First-principles data

| Formula | Case | Functional | Shortest bond from adsorbate O to surface W [Å] | Largest change in C-O bond length on adsorption [Å] | Largest change in O-H bond length on adsorption [Å] | Largest change in C-H bond length on adsorption [Å] |
|---|---|---|---|---|---|---|
| BuOH adsorbed on W(110), with half a layer of O in threefold hollows (2×1) | coverage 0.88 per nm², intact | r2SCAN+rVV10 | 2.23 | 0.030 | 0.014 | -0.011 |